First-principles data

Task: estimate the HSE result for a lead dopant on an indium site in Hf4In2BN (space group No. 164) (on 1 of 8 sublattice sites).
Answer: density of states N(E) averaged over approximately E_F ± 0.4 eV 0.292 states/eV per atom

Task: estimate the r²SCAN result for the (010) surface of TiMo11 (space group No. 65) (19.9 Å thick).
Answer: density of states N(E) averaged over approximately E_F ± 0.2 eV 0.610 states/eV per atom

Task: estimate the GGA-PBEsol result for Ta3W2Mo (space group No. 123).
Answer: bulk elastic modulus 259 GPa

When CsAgTeS3 (β-KAgTeS3 type) is measured, the band gap is 2.4 eV.
Task: estimate the HSE result for CsAgTeS3 (space group No. 14).
Answer: calculated maximum bandgap in the neighbourhood of the Fermi energy 2.863 eV and calculated occupied-unoccupied gap 2.863 eV

Task: estimate the HSE12 result for an atomically thin sheet of Hf3TiTe8.
Answer: ionization potential 4.89 eV

Q: What does SevenNet-0+D3(BJ) (machine-learned potential) give for the (010) surface of YbTaO4 (space group P2/c) (16.0 Å film)?
A: The specific surface energy is 0.77 J m-2.

Q: What does HSE12s give for PtCoCu2Al4 (space group No. 139) (remark: doubtful: it includes the strain energy of another functional's geometry)?
A: The mixing enthalpy with respect to Im-3m PtCu3Al4 and Im-3m PtCo3Al4 is 145.6 meV per atom.

Q: What does HSE give for the (101) surface of Nb5S4 (space group No. 87) (12.5 Å thick)?
A: The workfunction is 3.65 eV.

Task: estimate the GGA-PBEsol result for Pb substituting for Sc in AlB2-type ScB2 (space group P6/mmm) (6.25% Pb).
Answer: density of states N(E) averaged over approximately E_F ± 0.4 eV 0.284 states/eV per atom

Task: estimate the GGA-PBEsol result for CoRuCuAl3 (space group No. 139).
Answer: volume 12.5 Å3/atom

Q: What does r²SCAN give for a neutral missing platinum atom (7-fold site) in Nb4Pt5Ge5 (space group No. 5) (28-atom supercell, elemental reference states)?
A: The defect formation enthalpy ΔH_f is 2.83 eV.

Q: What does r²SCAN give for a selenium dopant on an oxygen site (site 1 of 3) in ZnSiO3 (space group No. 72) (on 1 of 24 sublattice sites)?
A: The energy of substitution is 3.48 eV.